Computed values

SrMgAsO4F (space group C2/c), on the lattice of CaMgAsO4F by B1WC → calculated band gap E_g 6.19 eV
SrThCl6 (space group R-3) by HSE06 → atomic volume 34.6 A^3/atom
SnPtS4 (space group P2/m) by HSE03 → calculated smallest direct gap 0.477 eV
Mg2WCu3 (space group P4/mmm) by SOGGA (remark: without LO-TO splitting) → maximum zone-center phonon frequency (no LO-TO splitting) 266 cm^-1
Fr2MoAgI6 (space group Fm-3m) by r²SCAN → m_h* (harmonic average over directions) 2.154 m₀, max. atomic spin moment m_s 2.572 μB
Au4Se4Br3F (space group P1) by GGA-PBEsol → calculated smallest direct gap 0.860 eV
AlP (space group P42/mnm) by r2SCAN+D3(BJ)-ATM (remark: without LO-TO splitting) → maximum zone-center phonon frequency (no LO-TO splitting) 473 cm^-1
Ba4AsSe2Br (space group P2/m) by r²SCAN (remark: without LO-TO splitting) → maximum zone-center phonon frequency (no LO-TO splitting) 142 cm^-1